Computed values

1. tetragonal Au2CdZn intermetallic (space group P4/mmm, #123): LAK calculated band gap 0.0 eV
2. MgTlI3 (space group P21/m): HSE06 hybrid DFT calculated band gap 3.2 eV
3. YB6 (space group Pm-3m): HSE06+SOC calculated band gap 0.0 eV
4. Y2ScGaN4 (space group R3m): B1WC calculated band gap 1.5 eV
5. tetragonal V4NbC4 (vanadium niobium carbide) (space group I4/m, #87): HSE06 hybrid DFT calculated band gap 0.0 eV
6. rhombohedral Lu2SnN (lutetium tin nitride) (space group R-3m, #166): r²SCAN+D3(BJ) calculated band gap 0.0 eV
7. tetragonal Cs2SnCl4IBr (space group I4mm, #107): HSE06 hybrid DFT calculated band gap 2.8 eV
8. HfTa2Pt2S10 (space group C2/m), +0.75% biaxial strain in the (100) plane: HSE06+D3(BJ) calculated band gap 0.0 eV